Simulation summary

At the HSE06 ΔSCF on r2SCAN+rVV10 geometries level, a C atom (bonded to H and 2 C; one of 5 alike) of intact adsorbed aniline on hydroxyl-terminated alpha-Al2O3(1-102) with 4.1 terminal and 4.1 bridging OH groups per square nanometer (at a coverage of 0.82/nm²) (remark: not checked against measurements) shows a core-level C 1s binding-energy shift relative to C bonded to H and 2 C in gaseous aniline, a mean over 5 such atoms of -0.21 eV.

At the PBEsol ΔSCF on r2SCAN+rVV10 geometries level, a C atom (in CH3; bonded to 3 H, and to 2 Hf of the surface) of reacted AlMe2(OiPr) (split into C4H10AlO (on Hf and O) and CH3 (on Hf)) on clean monoclinic HfO2(001) slab (at a coverage of 0.95/nm²) (remark: not checked against measurements; the surface is metastable, as it has a lower form; other products may be lower) shows a C 1s binding energy shift relative to C bonded to 3 H and Al in gas-phase AlMe2(OiPr) of -0.86 eV.

At the RPBE ΔSCF on r2SCAN+rVV10 geometries level, a C atom (in C8H20N2Si; bonded to 2 H, N and C; C-N 1.47 Å, C-C 1.52 Å; one of 2 alike) of reacted SiH2(NEt2)2 (split into C8H20N2Si (on O and Ru) and 2 × H (on Ru)) on Ru(0001)-(2×2) with 0.25 ML of O in hcp sites (at a coverage of 0.57/nm²) (remark: not checked against measurements; other products may be lower) shows a core-level C 1s binding-energy shift (relative to C bonded to 2 H, N and C in gaseous SiH2(NEt2)2, after adding the adsorbate-free surface's work function) of -0.63 eV.

According to PBEsol ΔSCF on r2SCAN+rVV10 geometries, a C atom (bonded to 3 H and N; one of 6 alike) of intact adsorbed ZrCp(NMe2)3 on bare NiSi(010), in the setting Pnma, whose b is the shortest axis (coverage 0.44 per nm²) (remark: not checked against measurements; the thin slab distorts; the surface is metastable, as it has a lower form; partly dissociated, with a bond stretched by over 18%; a charge-transfer final state, so the main line may lie higher) has a C 1s BE shift (adsorbate-free surface WF added, ref. C bonded to 3 H and N in ZrCp(NMe2)3 gas) of -0.01 eV.

At the RPBE ΔSCF on r2SCAN+rVV10 geometries level, a C atom (bonded to N and 5 Ta of the surface) of reacted CF (split into C (on N and Ta) and F (on Ta)) on TaN(100) (cubic, clean, distorted) (at a coverage of 0.65/nm²) (remark: not checked against measurements; the thin slab distorts; the surface is metastable, as it has a lower form; the slab is probably too thin, so it may be 0.4 eV off; other products may be lower) shows a shift in C 1s core ionisation energy (binding energy plus adsorbate-free surface work function) relative to carbon attached to 4 H in CH4 gas of -3.45 eV.

At the HSE06 ΔSCF on r2SCAN+rVV10 geometries level, a C atom (bonded to H, 2 C and Ru; one of 8 alike) of intact adsorbed Ru(EtCp)2 on bare, unpassivated amorphous InGaZnO4 (at a coverage of 0.86/nm²) (remark: not checked against measurements; one small patch, and a learned potential made the glass; a bond of the surface opens) shows a core-level C 1s binding-energy shift (relative to C bonded to H, 2 C and Ru in gaseous Ru(EtCp)2, a mean over 8 such atoms) of 1.41 eV.

At the r2SCAN ΔSCF on r2SCAN+rVV10 geometries level, a C atom (in C6H17HfN2Se; bonded to 3 H and N; one of 2 alike) of the adsorbed product of the step O-Hf(NEtMe)3* + H2Se → O-Hf(NEtMe)2(SeH)* + HNEtMe (earlier: Hf(NEtMe)4 binds at O-H and loses NEtMe as HNEtMe) on α-cristobalite SiO2(101) with 4.9 single silanols per nm² (coverage 0.61 per nm²) (remark: not checked against measurements; the product may have lower forms) shows a carbon 1s core-electron binding-energy shift relative to C bonded to 3 H and N in gaseous Hf(NEtMe)4, averaged over 4 such atoms of -0.19 eV, an initial-state term of the C 1s BE shift, ref. C bonded to 3 H and N in gaseous Hf(NEtMe)4 (average of 4 such atoms) of 0.20 eV and a ΔBE_final(C 1s) vs. gas-phase TEMAHf, C with 3 H and N neighbours, mean over 4 such atoms of -0.39 eV.

According to HSE06 ΔSCF on r2SCAN+rVV10 geometries, a C atom (bonded to 3 H and O) of intact adsorbed MeOH on unfunctionalized (10-10) face of ZnO in the wurtzite structure (at a coverage of 0.75/nm²) (remark: not checked against measurements) has a C 1s XPS chemical shift from C bound to 3 H and one O in gaseous methanol of -0.63 eV.

According to r2SCAN ΔSCF on r2SCAN+rVV10 geometries, a C atom (in C2H3O2; bonded to 3 H and C) of the adsorbed product of the step OH* + AcOH → OAc* + H2O on hydroxylated (111) surface of bixbyite-type In2O3 with a bridging OH coverage of 3.4 nm⁻² (at a coverage of 0.56/nm²) (remark: not checked against measurements; the product may have lower forms) has a C 1s BE shift (reference: C attached to C and 3 H in AcOH vapor) of -1.72 eV, an initial-state C 1s CLS vs. C with 3 H and one C as nearest neighbors in AcOH vapor of -0.58 eV and a relaxation contribution to the C 1s chemical shift, referenced to carbon bonded to 3 H and one C in the free AcOH molecule of -1.14 eV.

At the HSE06 ΔSCF on r2SCAN geometries level, C on As's site next to O on As's site in zinc-blende AlAs (space group F-43m) (charge 0, atom: C with 4 Al at 1.94 to 2.03 Å, part of the defect) (remark: such values missed their lab check; one k-point can split like atoms by about 0.3 eV) shows a C 1s XPS chemical shift vs. C on the As site (q = -1) of 0.45 eV.

At the PBEsol ΔSCF on r2SCAN+rVV10 geometries level, a C atom (bonded to 3 C and Ru; one of 2 alike) of intact adsorbed Ru(EtCp)2 on clean Cu2O(111) surface (at a coverage of 0.81/nm²) (remark: not checked against measurements; another termination may be more stable; the surface is metastable, as it has a lower form; less sure, as electrons probably drifted into a level that the hole pulls down) shows a core-level C 1s binding-energy shift (relative to C bonded to 3 C and Ru in gaseous Ru(EtCp)2) of 0.20 eV.

According to r2SCAN ΔSCF on r2SCAN+rVV10 geometries, a C atom (in C2H5; bonded to 2 H and C, and to 3 Co of the surface; one of 2 alike) of the adsorbed product of the step ZnEt* → Zn* + Et* (earlier: ZnEt2 dissociates at its bond to Et) on Co(0001) (clean surface) (at a coverage of 1.19/nm²) (remark: not checked against measurements; the product may have lower forms) has a C 1s CLS (reference: C bonded to 3 H and C in gas-phase Et2Zn, work function φ of the adsorbate-free surface added) of -1.33 eV, an initial-state part of the C 1s shift (relative to C bonded to 3 H and C in gaseous ZnEt2, after adding the adsorbate-free surface's work function) of 2.30 eV and a final-state (screening) part of the C 1s shift (relative to C bonded to 3 H and C in gaseous ZnEt2, after adding the adsorbate-free surface's work function) of -3.63 eV.